* orthorhombic Ga2Sn2S5 [Pna21]: r2SCAN mean Ga Bader volume 12.5 Å3, mean Sn Bader volume 25.2 Å3, mean S Bader volume 28.5 Å3
* monoclinic K2NaRhBr6 [P21/c]: r2SCAN+rVV10 mean K Bader volume 21.4 Å3, mean Na Bader volume 9.3 Å3, mean Rh Bader volume 14.6 Å3, mean Br Bader volume 36.4 Å3
* tetragonal CaY3Se4 [I4/mmm]: r2SCAN mean Ca Bader volume 13.2 Å3, mean Y Bader volume 16.4 Å3, mean Se Bader volume 32.9 Å3
* monoclinic Ca2Ir2Sn3 [C2/m]: r2SCAN mean Ca Bader volume 14.2 Å3, mean Ir Bader volume 27.9 Å3, mean Sn Bader volume 24.2 Å3
* tetragonal ordered Hf1.5Zr0.5Au [P4mm]: r2SCAN mean Hf Bader volume 17.6 Å3, mean Zr Bader volume 17.3 Å3, mean Au Bader volume 25.0 Å3
* cubic Np3Te4 [I-43d]: r2SCAN+rVV10 mean Np Bader volume 23.3 Å3, mean Te Bader volume 35.2 Å3
* tetragonal Au4Sn2GeBi [I4/mmm]: r2SCAN mean Au Bader volume 25.0 Å3, mean Sn Bader volume 20.5 Å3, mean Ge Bader volume 17.7 Å3, mean Bi Bader volume 23.9 Å3
* trigonal RbNaVI6 [P312]: r2SCAN+U+rVV10 mean Rb Bader volume 30.3 Å3, mean Na Bader volume 9.8 Å3, mean V Bader volume 11.1 Å3, mean I Bader volume 52.7 Å3
* monoclinic La6CO2N2 [C2/m]: r2SCAN mean La Bader volume 23.3 Å3, mean C Bader volume 18.8 Å3, mean O Bader volume 14.5 Å3, mean N Bader volume 16.1 Å3
* ScZr2Fe [Imm2]: r2SCAN mean Sc Bader volume 13.0 Å3, mean Zr Bader volume 21.1 Å3, mean Fe Bader volume 24.2 Å3
* RbWCl6 [C2/c]: r2SCAN+U+rVV10 mean Rb Bader volume 27.4 Å3, mean W Bader volume 11.6 Å3, mean Cl Bader volume 28.6 Å3
* K3YNp2Te6 [C2/m]: r2SCAN+rVV10 mean K Bader volume 22.3 Å3, mean Y Bader volume 16.8 Å3, mean Np Bader volume 24.0 Å3, mean Te Bader volume 50.5 Å3
* KZnBP2O8 [C2/c]: r2SCAN mean K Bader volume 20.2 Å3, mean Zn Bader volume 10.9 Å3, mean B Bader volume 1.1 Å3, mean P Bader volume 2.8 Å3, mean O Bader volume 16.1 Å3
* orthorhombic AgAu5Zn2 [Pbam]: r2SCAN mean Ag Bader volume 15.6 Å3, mean Au Bader volume 18.7 Å3, mean Zn Bader volume 11.9 Å3
* hexagonal Sr2Mg6Ga3 [P-62m]: r2SCAN mean Sr Bader volume 22.1 Å3, mean Mg Bader volume 14.1 Å3, mean Ga Bader volume 51.9 Å3
* monoclinic RbThS2F [P21/m]: r2SCAN+rVV10 mean Rb Bader volume 28.1 Å3, mean Th Bader volume 20.8 Å3, mean S Bader volume 36.8 Å3, mean F Bader volume 18.2 Å3